Calculated properties

r²SCAN on r²SCAN+rVV10 geometries gives a free-standing (111) film of 6 cation layers cut from polar orthorhombic (Pca21) Hf0.5Zr0.5O2 (polar axis c, Hf and Zr in alternate planes, 1×2 cell, with 2 × (OH⁻ added on the positive face and H⁺ added on the negative face), doped with 2 Y for Hf and 1 O vacancy per 91 Å² cell, dopants in the middle layers) (remark: not checked against measurements) a solution energy relative to bixbyite Y$_{2}$O$_{3}$ and monoclinic HfO$_{2}$ of 0.646 eV per Y.
r²SCAN on r²SCAN+rVV10 geometries predicts that a substrate-free ZrO$_{2}$ film 6 cation layers thick, cut parallel to the (101) plane of the tetragonal P42/nmc crystal (indexed on a 3.6 × 3.6 × 5.2 Å cell, with 2 H2O taken up on each face, doped with 2 Y for Zr and 1 O vacancy per 45 Å² cell, dopants in the outermost cation layer) (remark: not checked against measurements) has a solution energy relative to bixbyite Y$_{2}$O$_{3}$ and monoclinic ZrO$_{2}$ of -0.609 eV per Y.